DFT results

According to r²SCAN, YIrGa2 (space group Cmcm) has a lowest volume plasmon energy E_p of 14.78 eV.